{"formula": "diamond-cubic Ge", "sg": "Fd-3m", "case": "diffusion of interstitial Ca, path: the lowest for long-range travel, charge +2", "xc": "PBEsol", "remark": "the same calculation in r2SCAN missed its lab check", "migration volume (positive if pressure raises the barrier) [Å³]": 5.9, "slope of the migration barrier with tensile biaxial strain in the (001) plane [meV/%]": -29, "slope of the migration barrier with tensile strain under uniaxial stress along [110] (minimum over orientations) [meV/%]": -58, "slope of the migration barrier with tensile strain under uniaxial stress along [110] (maximum over orientations) [meV/%]": 30}
{"formula": "Ru(C6H6) adsorbed on Ru/Si-terminated CsCl-type RuSi(110)", "xc": "rev-vdW-DF2", "shortest bond from adsorbate Ru to surface Si [Å]": 2.37, "shortest bond from adsorbate Ru to surface Ru [Å]": 2.87, "longest Ru-C bond length within the adsorbate [Å]": 2.26, "longest C-C bond length within the adsorbate [Å]": 1.43}
{"formula": "water-induced Ge–O bond scission in aqueous Ge(OH)F2-OGe(OH)3 (a molecular model of GeO2)", "case": "associative pathway in pure water, 3 extra explicit H2O", "xc": "LC-ωPBE-D3(BJ)/SMD//B3LYP-D4", "remark": "this method missed its lab check; the change with temperature is unreliable", "log10 of the Eyring rate per bond in s⁻¹ (80 °C, in pure water)": 9.1, "log10 of the Eyring rate per bond in s⁻¹ (160 °C, in pure water)": 8.1}
{"formula": "a-InGaZnO (In:Ga:Zn = 1:1:2)", "case": "O atom (bonded to 1 Ga and 2 Zn; 3.91 Å from the defect) at interstitial H (charge +1; as a hydroxyl; nearest metals In at 2.5 Å, In at 2.6 Å, Zn at 2.7 Å, In at 2.8 Å and Zn at 2.8 Å)", "xc": "LAK on r2SCAN geometries", "remark": "such values missed their lab check; a learned potential made the glass", "quadrupole coupling C_Q of ¹⁷O [MHz]": 4.33}